{"formula": "second intermediate in the aqueous cleavage of the Si-O bond of SiF-O at a corner of the cube Si8O12, whose other corners bear H (a cluster model of SiO2) by water", "case": "3 further explicit waters, in pure water, associative path; at this point: adduct", "xc": "ωB97M-V/SMD//B3LYP-D4", "WBI of the Si–O bond to the leaving group": 0.69, "q_IAO(central Si) [e]": 1.89, "IAO atomic charge on the departing O atom [e]": -1.01}